NH_ads + O_ads -> OH_ads + N_ads on t-MoSi2(112) (Si-terminated) by harmonic transition-state theory on r2SCAN+rVV10//rev-vdW-DF2 (remark: the same calculation in rev-vdW-DF2 missed its lab check on barriers) -> log10 of the forward rate constant in s⁻¹ (200 °C, per site at unit coverages) 6.6, log10 of the forward rate constant in s⁻¹ (300 °C, per site at unit coverages) 7.8, log10 of the forward rate constant in s⁻¹ (400 °C, per site at unit coverages) 8.6
single-atom Pt on a free-standing graphene monolayer with a 4-atom vacancy (central C + 3 first neighbours) by rev-vdW-DF2 on r2SCAN+rVV10 geometries (remark: the same calculation in r2SCAN+rVV10 missed its lab check) -> binding energy (at its deepest site, against the free atom, positive if bound) 5.23 eV, energy relative to an adatom on the pristine sheet (at its deepest site) -3.37 eV
elementary step NO* → N* + O* on the Si-terminated (011) facet of PtSi (indexed in the cell with b < a < c) by rev-vdW-DF2 (remark: this method missed its lab check) -> activation barrier from the adsorbed reactant 0.44 eV
a free-standing (101) film of 5 cation layers cut from tetragonal (P42/nmc) HfO2, indexed on a 3.6 × 3.6 × 5.2 Å cell, with 4 H2O taken up on each face per 45 Å² cell by r2SCAN+rVV10 (remark: not checked against measurements; it may have no barrier to the lower form; some molecules are loosely bound and turn easily; sensitive to the arrangement of H; only metastable; the k-mesh can miss a band edge) -> electron affinity (from the bulk band edge, face with the higher vacuum level) 1.31 eV, electron affinity (from the bulk band edge, face with the lower vacuum level) 1.07 eV
SiH3N(CH3)2 adsorbed on Si-terminated TiSi(210) (axes b < c < a) by detailed balance with unit sticking on rev-vdW-DF2 (remark: this method missed its lab check on binding energies) -> log10 of the desorption rate constant in s⁻¹ (200 °C) 1.9, log10 of the desorption rate constant in s⁻¹ (300 °C) 4.8, log10 of the desorption rate constant in s⁻¹ (400 °C) 6.9
β-Si3N4(0001) surface terminated with 6.0 NH2 and 6.0 NH per nm², band of the umbrella of CH3 bonded to C (one mode per cell) at the reacting site after the step N-H* + Si(nPr)Cl3 → N-Si(nPr)Cl2* + HCl, 1.5 nm² per periodic cell by rev-vdW-DF2 (remark: not checked against measurements; the product may have lower forms) -> infrared intensity (per cell, field normal to the surface) 2.1 km/mol
gas-phase reaction AlH2(CH3CH(CH3)O) → AlH2(CH3) + CH3CHO by transition-state theory on CCSD(T)//PBE0-D3(BJ) with Lindemann falloff (remark: the same calculation in ωB97M-V missed its lab check on main-group rates; the saddle lies below the separated products) -> log10 of the rate constant in s⁻¹ (300 °C, in 100 Pa of N2) -2.2
gaseous ClNO2, name: nitryl chloride by ωB97X-D3(BJ) -> N-O distance (center to ligand) 1.185 Å, N-Cl distance 1.822 Å, Cl-N-O angle 114 degrees, O-N-O angle 131 degrees
NbOsTe4 (space group Pmn21), r2SCAN-relaxed structure, a < b < c by GGA-PBEsol (remark: without dispersion, so weakly bound layers or chains may lie too far apart) -> mean Fermi velocity 2.76 ×10⁵ m/s
P substituting for Al at the coincidence interface of NiAl(110) with bcc Ta(110), one solute atom per 0.70 nm², matched at 2:3 surface cells, rotated by 0°, Ta strained by 0.1% and 0.1% by RPBE (remark: not checked against measurements; an idealized interface, with no sites tried inside the Ta) -> segregation energy from a substitutional site in bulk NiAl (negative if bound) (most stable site) -0.66 eV
CH2CH_ad → CH2C_ad + H_ad on Al-terminated γ-TiAl (110) by harmonic transition-state theory on r2SCAN+rVV10//rev-vdW-DF2 (remark: the same calculation in rev-vdW-DF2 missed its lab check on barriers; the slab's lower magnetic state isn't used) -> log10 of the forward rate constant in s⁻¹ (200 °C) 10.9, log10 of the forward rate constant in s⁻¹ (300 °C) 11.3, log10 of the forward rate constant in s⁻¹ (400 °C) 11.6, log10 of the backward rate constant in s⁻¹ (300 °C, per site at unit coverages) 5.7
reaction 7 Al(CH3)3(g) + TiF4(g) → Al3Ti(s) + 4 AlF(g) + 21 CH3(g) by CCSD(T) with measured sublimation enthalpies and rev-vdW-DF2's formation energy of the solid -> reaction enthalpy at 298 K 39.34 eV
amorphous 5:1:3 indium-gallium-zinc oxide, In atom (neighbours O at 2.07, 2.13, 2.20, 2.24 and 2.29 Å; H at 1.96 Å; nearest metal Zn at 3.02 Å; 1.96 Å from the defect) at interstitial H (charge 0; as H on metal; nearest metals Zn at 1.8 Å, In at 2.0 Å, In at 2.7 Å, Zn at 2.9 Å and Zn at 3.6 Å) by r2SCAN meta-GGA (remark: a learned potential made the glass; the structure isn't a minimum in HSE06; this method's Ga and In couplings were 30 to 70% too small in two measured radicals; the isotropic part lacks core polarization; this form is never the stable one in HSE06) -> isotropic ¹¹⁵In hyperfine coupling -75.0 MHz, principal ¹¹⁵In hyperfine value (smallest in size) -32.0 MHz, principal ¹¹⁵In hyperfine value (middle in size) -94.0 MHz, principal ¹¹⁵In hyperfine value (largest in size) -98.0 MHz
the gas-phase dissociative ionization e⁻ + GaH(OEt) → GaH⁺ + OEt + 2 e⁻ by ωB97M-V//ωB97X-D3(BJ) (remark: not checked against measurements; a structure keeps a stray imaginary mode) -> thermochemical threshold energy at 0 K 10.64 eV
Cu (space group Fm-3m), randomly placed P atoms on Cu sites, 5.8 per 100 lattice sites by GGA-PBEsol -> density 9.01 g/cm³, volume change from the perfect crystal with as many sites (uncertain by 0.5 points or more) 0.9 %
H–Si pair (neutral atoms, isolated), Φ = V/VC, with VC the bare-nucleus Coulomb repulsion, lowest electronic state found by scalar-relativistic r2SCAN (remark: not checked against measurements) -> screening function (0.25 Å apart) 0.290, screening function (0.3 Å apart) 0.243, screening function (0.35 Å apart) 0.209, screening function (0.4 Å apart) 0.182, screening function (0.45 Å apart) 0.160, screening function (0.5 Å apart) 0.140
Ru(0001) with one hcp-bound O atom per four top-layer Ru atoms (2×2 periodicity), surface O atom (bonded to 2 Ru, and to C of the adsorbate; 0.5 Å above the adsorbate-free surface's top heavy atom) beside intact adsorbed hexafluorobutadiene, adsorbate coverage of 0.99 per nm² by RPBE ΔSCF on r2SCAN+rVV10 geometries (remark: its lab check passed, but had no case like this; at best metastable, as a reacted form is lower; a bond of the surface opens) -> core-level O 1s binding energy (from the Fermi level, calibrated to one measured line) 531.19 eV
F atom elimination from XeF3 upon gas-phase electron capture to leave the XeF2⁻ anion by CCSD(T)//ωB97X-D3(BJ) (remark: not checked against measurements) -> thermochemical threshold energy at 0 K -2.27 eV
Si-I, iron at a substitutional site (Fe_Si), charge +1, spin 3/2, about Cs symmetry, nucleus: Si with 4 Si at 2.36 to 2.38 Å, 3.8 Å from the atom with the most spin, mean of 2 alike by DD-PBE0 on HSE06 geometries (remark: not fully relaxed; may be spin-contaminated; not a gapped ground state in this method; sensitive to the k-mesh; the isotropic part lacks core polarization) -> isotropic ²⁹Si hyperfine coupling a -4.00 MHz, axial ²⁹Si hyperfine coupling b (A∥ = a + 2b) 0.27 MHz
a 5-layer stack of MoS2 in AbA CaC BcB AbA BaB stacking, sites lettered from the bottom, anions in capitals by HSE06 on r2SCAN+rVV10 geometries (remark: not checked against measurements) -> valence band maximum relative to the vacuum above (at Γ) -5.683 eV, share of the valence band maximum on layer 1 from the bottom 15 %, share of the valence band maximum on layer 2 from the bottom 43 %, share of the valence band maximum on layer 3 from the bottom 32 %, share of the valence band maximum on layer 4 from the bottom 10 %, share of the valence band maximum on layer 5 from the bottom 1 %
SiHF2_ads → SiHF_ads + F_ads on silicon-terminated TiSi2(111) with the C54 structure by harmonic transition-state theory on RPBE//rev-vdW-DF2 -> log10 of the forward rate constant in s⁻¹ (200 °C) 8.9, log10 of the forward rate constant in s⁻¹ (300 °C) 9.5, log10 of the forward rate constant in s⁻¹ (400 °C) 10.0, log10 of the backward rate constant in s⁻¹ (300 °C, per site at unit coverages) 10.1
4-layer stack of BN in Ab Bc Cb Bc stacking, site order: bottom to top, uppercase = anion by rev-vdW-DF2 (remark: not checked against measurements) -> mean electrostatic potential at layer 2's atoms minus layer 1's (from the bottom) 160.8 mV, mean electrostatic potential at layer 3's atoms minus layer 2's (from the bottom) 4.5 mV, mean electrostatic potential at layer 4's atoms minus layer 3's (from the bottom) -28.2 mV
4H-SiC (space group P63mc), tantalum interstitial defect (Ta_i), lowest-energy structure taken separately for each charge by DD-r2SCAN (remark: not checked against measurements) -> relaxation volume (charge +1, Fermi level at the valence band top) 18.4 Å³, relaxation volume (charge +1, Fermi level at the conduction band bottom) 18.9 Å³, slope of the formation energy with tensile biaxial strain in the (001) plane (charge +1, Fermi level at the valence band top) -493 meV/%, slope of the formation energy with tensile strain under uniaxial stress along [100] (charge +1, Fermi level at the valence band top, minimum over orientations) -200 meV/%, slope of the formation energy with tensile strain under uniaxial stress along [100] (charge +1, Fermi level at the valence band top, maximum over orientations) -190 meV/%
gas-phase dissociation GaHMe2 → GaHMe + CH3 by B2GP-PLYP-D3(BJ)//ωB97X-D3(BJ) (remark: not checked against measurements) -> bond dissociation energy at 0 K 3.19 eV